DFT results

r²SCAN gives an O atom (bonded to 4 Zn; 3.71 Å from the defect) at interstitial H (charge -1; as H on metal; nearest metals Zn at 1.5 Å, Zn at 1.8 Å, Zn at 2.1 Å, Zn at 2.7 Å and Zn at 3.1 Å) in amorphous indium-zinc oxide (1:3 In:Zn) (remark: such values missed their lab check; a learned potential made the glass; usually not the lowest form at this charge) a quadrupole coupling C_Q of ¹⁷O of 1.70 MHz and a field-gradient asymmetry η of 0.66.
GGA-PBEsol predicts that randomly placed Rh atoms on Mo sites in Mo (Im-3m) (12.0 per 100 lattice sites) has a density of 10.7 g/cm³ and a volume change from the perfect crystal with as many sites (uncertain by 0.5 points or more) of -1.1 %.
optB86b-vdW on r2SCAN geometries gives vacancy-mediated migration of vanadium in Ti2AlC (P6_3/mmc) (V substituting for Al together with an Al vacancy as the initial state, whose lowest-energy solute-vacancy complex places V on an Ti site) (remark: not checked against measurements; an upper bound; activation energies built on it missed their lab check) a migration barrier (within the (001) plane) of 1.22 eV and a top of the highest hop in which the guest moves (above the lowest guest-vacancy pair) of 0.99 eV.
rev-vdW-DF2//r2SCAN+rVV10 predicts that the removal of one surface atom as AuCl2(g) on clean Au(100) surface after uptake of 11.9 Cl atoms/nm² (1.34 nm^2 surface supercell) (remark: not checked against measurements; a rebuilt layer, which a real surface needn't reach; an upper bound) has a removal energy (at the easiest site found, with any ligands taken from the surface) of 1.97 eV.